BaTiP2O8 (P-3m1) by HSE06 hybrid DFT → theoretical smallest direct gap 4.168 eV